First-principles data

Formula & Case & Functional & Remark & Result \\
\hline
hydroxylated (101) face of α-cristobalite (SiO$_2$) bearing 4.9 Q³ silanols per nm² & etch step (*NH)SiF(CH3)2 + HF(g) + NH3(g) → *NH2 + NH3(g) + SiF2(CH3)2(g) (HF breaking the last Si-N back bond, with NH3 as the proton's relay), lateral cell size: 1.63 nm² & transition-state theory on RPBE//r²SCAN+rVV10 & r2SCAN+rVV10 missed its lab check on barriers; a higher saddle may lie on the way; a proton is already shared or passed in the adsorbed state; this method's largest rise lies between other states & log10(k/s⁻¹) for barrier crossing from the adsorbed state at 25 °C 2.8; log10(k/s⁻¹) for barrier crossing from the adsorbed state at 250 °C 7.5; log10(k/s⁻¹) for barrier crossing from the adsorbed state at 600 °C 10.1 \\
Ge(100)-(2×1), with one H on each dimer atom & reaction Ge-H* + AlCl3 → Ge-Cl* + AlHCl2 (ligand's swap with surface hydrogen), 1.28 nm² cell & transition-state theory on rev-vdW-DF2//r²SCAN+rVV10 & not checked against measurements; the products lie above the transition state & log10(k/s⁻¹) from the adsorbed state at 300 °C 6.6; log10(k/s⁻¹) from the adsorbed state at 400 °C 7.5 \\
β-Si3N4(0001) with 6.0 NH2 and 6.0 NH per nm² & reaction N-H* + Sb(NMe2)3 → N-Sb(NMe2)2* + HNMe2 (first ligand exchange), 1.50 nm² cell & transition-state theory on ωB97M-V//r²SCAN+rVV10 with a CCSD(T) cluster correction & r2SCAN+rVV10 missed its lab check on barriers & log10(k/s⁻¹) from the adsorbed state at 100 °C -0.6; log10(k/s⁻¹) from the adsorbed state at 200 °C 2.1; log10(k/s⁻¹) from the adsorbed state at 300 °C 3.9; log10(k/s⁻¹) from the adsorbed state at 400 °C 5.1 \\
Si(100)-2×1 with each dimer capped by one NH$_2$ and one H and all NH$_2$ aligned along one side of the row & etch step (*Si)2(*SiH)Si(NH2) + HF(g) + H2O(g) → (*Si)(*SiH)SiF(NH2) + *SiH + H2O(g) (HF breaking the Si-Si back bond, with H2O as the proton's relay), lateral cell size: 1.18 nm² & transition-state theory on rev-vdW-DF2//r²SCAN+rVV10 & r2SCAN+rVV10 missed its lab check on barriers & log10(k/s⁻¹) for barrier crossing from the adsorbed state at 25 °C -17.3; log10(k/s⁻¹) for barrier crossing from the adsorbed state at 250 °C -4.3; log10(k/s⁻¹) for barrier crossing from the adsorbed state at 600 °C 2.7 \\